Q: What does r2SCAN+rVV10 give for cubic HfO2(110) covered by cubic RuGe(110)?
A: The work of separation is 1.56 J/m², the shortest distance across is 1.84 Å and the interface dipole is 1.65 eV.

Task: estimate the r2SCAN+rVV10 result for hexagonal LaSeF(0001) covered by monoclinic PrCuS2(001).
Answer: work of separation 1.24 J/m², shortest distance across 2.54 Å and interface dipole -0.132 eV

Q: What does r2SCAN+rVV10 with HSE06 band edges give for orthorhombic CaBr2(010) on a zircon-type HfSiO4(101) substrate?
A: The valence offset (film less substrate) is 1.91 eV and the conduction offset (film less substrate) is 0.507 eV.

Task: estimate the r2SCAN+rVV10 with HSE06 band edges result for orthorhombic GeS(100) on a cubic LaP(100) substrate.
Answer: valence offset (film less substrate) -0.290 eV and conduction offset (film less substrate) 1.32 eV